Calculated properties

We ran r²SCAN+SOC on the (110) surface of VTc in No. 221 (6.3 Å slab) and found that its surface energy is 3.3 J/m².